DFT results

| compound | case | functional | remark | result |
|---|---|---|---|---|
| bare Cu2O(111) | surface O atom (bonded to H, and to Si of the adsorbate; 2.0 Å above the adsorbate-free surface's top heavy atom) beside reacted SiH2(NHtBu)2 (split into C8H21N2Si (on Cu and O) and OH (with O from the slab, with no bond to the surface)), coverage 0.81 per nm² | HSE06 ΔSCF on r²SCAN+rVV10 geometries | its lab check passed, but had no case like this; another termination may be more stable; the surface is metastable, as it has a lower form; includes a rearrangement of the slab; other products may be lower | BE(O 1s) relative to E_vac of the surface prior to adsorption (single-line experimental calibration) 537.01 eV; O 1s binding energy shift relative to the substrate peak 1.34 eV |
| amorphous HfO2 with 6.7 OH per nm² | surface O atom (bonded to 3 Hf; 3.7 Å below the adsorbate-free surface's top heavy atom) beside intact adsorbed HCHO, coverage 0.84 per nm² | HSE06 ΔSCF on r²SCAN+rVV10 geometries | its lab check passed, but had no case like this; one small patch, and a learned potential made the glass; at best metastable, as a reacted form is lower; a bond of the surface opens | BE(O 1s) relative to E_vac of the surface prior to adsorption (single-line experimental calibration) 534.40 eV; O 1s binding energy shift relative to the substrate peak 0.05 eV |
| m-phase ZrO2(010) film between TiN(001) contacts with 5.5 added oxygen atoms per square nanometer | added O atom (bonded to 3 Zr at 2.08 to 2.10 Å; 4.3 Å into the monoclinic ZrO2(010) from the electrode's outer plane) at interstitial O (4.3 Å into the monoclinic ZrO2(010) from the electrode's outer plane) in a stack | LAK ΔSCF on r²SCAN geometries | atoms' shifts narrowly missed their lab check; one small model of the interface; includes a wider rearrangement of the stack; the oxide's binding energies are probably too high | O 1s BE (vs. EF, calibrated to one measured line) 530.46 eV |
| bare anatase TiO2(101) | surface O atom (bonded to 2 Ti, and to In of the adsorbate; level with the adsorbate-free surface's top heavy atom) beside intact adsorbed InMe3, coverage 0.86 per nm² | PBEsol ΔSCF on r²SCAN+rVV10 geometries | its lab check passed, but had no case like this | BE(O 1s) relative to E_vac of the surface prior to adsorption (single-line experimental calibration) 535.74 eV; O 1s binding energy shift relative to the substrate peak 0.07 eV |
| clean C54-TiSi2(001) slab | O atom (bonded to S, and to Si and Ti of the surface) of intact adsorbed SO2, θ = 0.64 nm⁻² | r²SCAN ΔSCF on r²SCAN+rVV10 geometries | its lab check passed, but had no case like this; the thin slab distorts; the surface is metastable, as it has a lower form; at best metastable, as a reacted form is lower | O 1s binding energy (referenced to the Fermi level, calibrated to one measured line) 532.04 eV |
| (0001) surface of β-Si3N4 with NH2 and NH coverages of 6.0 and 6.0 nm⁻² | O atom (in a molecule with no bond to the surface; bonded to H and C; accepting an H bond from N, donating an H bond to N) of intact adsorbed tBuCOOH, θ = 0.67 nm⁻² | r²SCAN ΔSCF on r²SCAN+rVV10 geometries | its lab check passed, but had no case like this | BE(O 1s) relative to E_vac of the surface prior to adsorption (single-line experimental calibration) 536.63 eV |
| α-cristobalite SiO2(101) with 4.9 Q³ silanols/nm² | surface O atom (bonded to Si, and to Hf of the adsorbate; 0.4 Å below the adsorbate-free surface's top heavy atom) beside the adsorbed product of the step O-Hf(C5H5)(NMe2)2* + N2H4 → O-Hf(C5H5)(NMe2)(NHNH2)* + HNMe2 (earlier: HfCp(NMe2)3 binds at O-H and loses NMe2 as HNMe2), θ = 0.61 nm⁻² | r²SCAN ΔSCF on r²SCAN+rVV10 geometries | its lab check passed, but had no case like this; the product may have lower forms | BE(O 1s) relative to E_vac of the surface prior to adsorption (single-line experimental calibration) 536.49 eV; O 1s binding energy shift relative to the substrate peak -1.48 eV; O 1s CLS in the initial-state approximation, relative to the substrate peak -0.75 eV; final-state term of ΔEB(O 1s) relative to the substrate peak -0.73 eV |
| bare amorphous Al2O3 | surface O atom (bonded to 2 Al, and to In of the adsorbate; 0.5 Å below the adsorbate-free surface's top heavy atom) beside intact adsorbed InMe3, coverage 0.90 per nm² | PBEsol ΔSCF on r²SCAN+rVV10 geometries | its lab check passed, but had no case like this; one small patch, and a learned potential made the glass; partly dissociated, with a bond stretched by over 18%; at best metastable, as a reacted form is lower | BE(O 1s) relative to E_vac of the surface prior to adsorption (single-line experimental calibration) 536.33 eV; O 1s binding energy shift relative to the substrate peak -0.56 eV |
| hydroxylated rutile-phase SnO2(110) with 4.7 on-top OH and 4.7 bridging OH per square nanometre | surface O atom (bonded to 2 Sn, and to In of the adsorbate; 0.7 Å below the adsorbate-free surface's top heavy atom; one of 2 alike) beside the adsorbed product of the step O-H* + O-InMe2* → (O)2InMe* + CH4 (earlier: InMe3 binds at O-H and loses Me as CH4), θ = 0.78 nm⁻² | PBEsol ΔSCF on r²SCAN+rVV10 geometries | its lab check passed, but had no case like this; the product may have lower forms | BE(O 1s) relative to E_vac of the surface prior to adsorption (single-line experimental calibration) 535.46 eV; O 1s binding energy shift relative to the substrate peak -0.48 eV |
| clean AlN(10-10) surface | O atom (bonded to C, and to Al of the surface; O-C 1.30 Å, O-surface Al 1.90 Å) of intact adsorbed CoCp(CO)2, θ = 1.08 nm⁻² | PBEsol ΔSCF on r²SCAN+rVV10 geometries | its lab check passed, but had no case like this | BE(O 1s) relative to E_vac of the surface prior to adsorption (single-line experimental calibration) 537.14 eV |
| hydroxylated (-111) face of monoclinic-phase ZrO2 bearing 4.5 bridging OH groups per square nanometer | surface O atom (bonded to Zr, and to Ta of the adsorbate; 0.1 Å below the adsorbate-free surface's top heavy atom) beside intact adsorbed TaCl5, θ = 0.75 nm⁻² | PBEsol ΔSCF on r²SCAN+rVV10 geometries | its lab check passed, but had no case like this; a bond of the surface opens | BE(O 1s) relative to E_vac of the surface prior to adsorption (single-line experimental calibration) 535.12 eV; O 1s binding energy shift relative to the substrate peak 0.29 eV |
| amorphous InGaZnO4 surface at a coverage of 6.9 OH per nm² | surface O atom (bonded to 2 Ga, and to Hf of the adsorbate; 1.4 Å below the adsorbate-free surface's top heavy atom) beside the adsorbed product of the step O-Hf(NEtMe)3* + H2O → O-Hf(NEtMe)2(OH)* + HNEtMe (earlier: Hf(NEtMe)4 binds at O-H and loses NEtMe as HNEtMe), θ = 0.86 nm⁻² | HSE06 ΔSCF on r²SCAN+rVV10 geometries | its lab check passed, but had no case like this; one small patch, and a learned potential made the glass; the surface is metastable, as it has a lower form; the product may have lower forms | BE(O 1s) relative to E_vac of the surface prior to adsorption (single-line experimental calibration) 535.04 eV; O 1s binding energy shift relative to the substrate peak 0.50 eV |